Simulation summary

Calculations on the reaction CHNH2* → CNH2* + H* on Mo/Si-terminated tetragonal MoSi2(110) with harmonic transition-state theory on RPBE//rev-vdW-DF2 yield a log10 of the rate constant of the forward reaction in s⁻¹ at 200 °C of 7.8, a log10 of the rate constant of the forward reaction in s⁻¹ at 300 °C of 8.7, a log10 of the rate constant of the forward reaction in s⁻¹ at 400 °C of 9.4 and a log10 of the reverse rate constant in s⁻¹ at 300 °C, per site at unit coverages of 6.1.
Calculations on a C atom (in C4H8O; bonded to 2 H and 2 C; one of 2 alike) of reacted butanal (turned into C5H11O (with CH3 from the slab, on Si)) on TMS-silylated amorphous SiO₂ with 2.1 O-SiMe3 and 2.1 OH per nm² (coverage 0.69 per nm²) with PBEsol ΔSCF on r²SCAN+rVV10 geometries (remark: not checked against measurements; one small patch, and a learned potential made the glass; the surface is metastable, as it has a lower form; other products may be lower) yield a core-level C 1s binding-energy shift (relative to C bonded to 2 H and 2 C in gaseous butanal, a mean over 2 such atoms) of -1.75 eV.
With rev-vdW-DF2, we obtain for the reaction Ni(acac)2* → Ni(acac)* + acac* on Al/Ni-terminated NiAl(110) precovered with 3.0 C2H5 per nm² (1.64 nm² cell, acac: acetylacetonate) (remark: this method missed its lab check on clean surfaces' barriers; the path may rise further; only an estimate, as no saddle converged) an activation energy (Ea) relative to the adsorbed reactant state of 0.37 eV and a transition-state energy referenced to the vapour-phase reactant of -1.51 eV.
With RPBE//rev-vdW-DF2, we obtain for Pt(111) with adsorbed cyclo-CCCHCHCHCH (remark: the same calculation in rev-vdW-DF2 missed its lab check) a reaction energy of formation from gaseous CH₄ and gaseous H₂ of 7.91 eV.